bare, unpassivated (100) TiN, surface Ti atom (bonded to 5 N and H, and to C of the adsorbate; 0.1 Å below the adsorbate-free surface's top heavy atom) beside intact adsorbed (benzene)(1,3-cyclohexadiene)ruthenium, surface concentration Γ = 0.86 nm⁻²
functional: r2SCAN+rVV10
remark: partly dissociated, with a bond stretched by over 18%
d_min(Ti–N): 2.04 Å
d_max(Ti–N): 2.15 Å
Ti-H bond distance: 2.19 Å
Ti–C bond length to the adsorbate: 2.63 Å